We ran r2SCAN on Si at the symmetric Σ7 [-111] tilt grain boundary on the (321) plane in bcc Mo (Γ = 1/0.93 atoms/nm²) (remark: this method missed its lab check) and found that its segregation energy from a substitutional site in bulk Mo (negative if bound) (most stable site) is -1.01 eV.